DFT results

Sn2HfMg (space group No. 166), (10-10) surface, 3.8 Å film by DFT (PBEsol) -> surface energy 1.0 J/m²
Cd2OSe (space group No. 62), (100) surface, 12.0 Å film by SevenNet-l3i5 (machine-learned potential) -> surface energy 0.4 J/m²
CdBiS2Cl (space group C2/m), (100) surface, 12.7 Å film by DFT (r2SCAN) -> surface energy 0.4 J/m²
Zn2AgLa (space group No. 225), (110) surface, 9.7 Å film by r²SCAN+SOC -> surface energy 0.9 J/m²